r2SCAN meta-GGA predicts that an O atom (bonded to 3 In and 1 Zn; 3.68 Å from the defect) at interstitial H (charge +1; as a hydroxyl; nearest metals In at 2.5 Å, In at 2.7 Å, In at 2.7 Å, Zn at 2.7 Å and Ga at 2.7 Å) in amorphous InGaZnO4 (cooled at 3 K/ps) (remark: not checked against measurements; a learned potential made the glass; without the cell's charged background, about 0.2 eV higher per unit of positive charge; with the core hole its sign may differ) has an initial-state O 1s binding energy relative to the average for oxygen in the defect-free film of -0.10 eV and an initial-state contribution to the O 1s binding energy shift, referenced to the same atom with no defect present of 0.23 eV.